When tetragonal AgCdHf2 in P4mm (-1.5% equibiaxial strain in (001)) is calculated with PW91, the computed Eg is 0.00 eV. When tetragonal Au3Ni5 in I4/mmm (-3% equibiaxial strain in (110), other strain components zero) is calculated with DFT (PBE), the net magnetic moment μ is 0.25 μ_B/atom. When hexagonal Co6MoW in P-6m2 (uniaxial strain ∥ [11-20]: -1%) is calculated with MACE-MPA-0 (machine-learned potential), the mean atomic volume is 11.5 A^3/atom. When trigonal MoN3Nb2 in P-3m1 is calculated with DFT (PBE), the E_form is -0.67 eV per atom.